{"compound": "cobalt manganese boride (CoMnB2)", "space_group": "Amm2, no. 38", "method": "DFT (PBE)", "calculated band gap E_g [eV]": 0.00}
{"compound": "yttrium gallium indium nitride (YGa2InN4)", "space_group": "Pmm2, no. 25", "method": "PET-OMat-S+D3(BJ) (machine-learned potential)", "volume [Å3/atom]": 11.6}
{"compound": "lead titanium niobium oxide (PbTi2NbO6)", "space_group": "R32, no. 155", "method": "r2SCAN meta-GGA", "density of states within about 0.2 eV of the Fermi energy [states/eV per atom]": 0.299, "electron spin polarization in an energy window around E_F [%]": 67.68, "maximum atom-resolved spin moment [μB]": 0.518}
{"compound": "CsCl-type RuZr", "method": "DFT (PBE)", "density of states within about 0.2 eV of the Fermi energy [states/eV per atom]": 0.304, "mean carrier speed at the Fermi energy [10⁵ m/s]": 5.992, "free-carrier plasma energy averaged over all directions [eV]": 4.698, "bulk resistivity × MFP, directional mean [10⁻¹⁶ Ω m²]": 17.02}